CaAg2SiSe4 [I222] was studied in PBEsol, where its energy of formation equals -0.66 eV per atom.
Within HISS, Y at the Mg position in wurtzite-derived Mg2PN3 (1 in every 16 substituted) (remark: doubtful: differences from other cells or methods may come from unequal k-meshes, smearings or other settings) is found to have a largest spin moment on one atom of 0.246 μB.
Within r2SCAN, the (100) surface plane of orthorhombic ScGa [Cmcm] (4.0 Å slab) is found to have a density of states within about 0.2 eV of the Fermi level of 1.467 states/eV per atom.
Ag4Al5 [I4/mmm] was studied in EAM (force field), where its bulk modulus equals 104 GPa.
Within PET-OMAD-S (machine-learned potential), the (100) surface plane of tetragonal Sc5SiSe4 [I4/m] (17.1 Å slab) is found to have a surface energy of 0.98 J/m².
Within HSE06, trigonal Co4Pd3 [P3m1] (remark: doubtful: it includes the strain energy of another functional's geometry) is found to have an energy of formation of -0.14 eV per atom.
Within DD-PBE0, Ca at the Mg position in tetragonal ordered Mg0.2Hg0.4Zn0.4Se [I-4m2] (1 in every 5 substituted) is found to have a calculated widest gap near the Fermi level of 1.291 eV and a calculated gap between filled and empty levels of 1.291 eV.
Au4Ag3 [Immm] was studied in PET-OMAD-S (machine-learned potential), where its bulk modulus equals 137 GPa.
Within HSE06@PBE, the (110) surface of ZnTe [F-43m] (17.1 Å film) is found to have a calculated smallest direct gap of 2.361 eV. Measurements on bulk ZnTe (F-43m) find a band gap of 2.2 eV (approximate).
rhombohedral ordered W0.625Mo0.375 [R32] was studied in HSE06, where its density of states within about 0.4 eV of the Fermi level equals 0.331 states/eV per atom.
Within r2SCAN, neutral antisite Ag on the Ga sublattice (5-fold site) in tetragonal Sr2AgZn4Ga3 [P-4m2] (periodic cell with 30 atoms) is found to have a mean outward shift of the defect site's first shell of neighbours of 0.110 Å and a largest shift of a host atom of 0.186 Å.
Hf at the Mg position in magnesium metasilicate post-perovskite (1 in every 12 substituted) was studied in SevenNet-0+D3(BJ) (machine-learned potential), where its substitution energy equals -0.51 eV.
S at the Se position (site 5 of 7) in monoclinic Y4ScSe7 [Cm] (1 in every 21 substituted) was studied in PBEsol, where its density of states within about 0.4 eV of the Fermi level equals 0.232 states/eV per atom.
tetragonal RbSrCl2Br [P4/mbm] was studied in PBEsol+D3(BJ) (remark: doubtful: it includes the strain energy of another functional's geometry), where its energy of formation equals -2.36 eV per atom.
Within PBEsol, Pd at the Ni position in orthorhombic La4Pt3Ni [Pmm2] (1 in every 4 substituted) is found to have a density of states within about 0.4 eV of the Fermi level of 0.732 states/eV per atom.
Within LDA, cubic ZrTaCo4 [F-43m] (remark: doubtful: the average over energy may be far from the value at the Fermi level itself, and can even change the other way) is found to have a density of states within about 0.4 eV of the Fermi level of 1.333 states/eV per atom.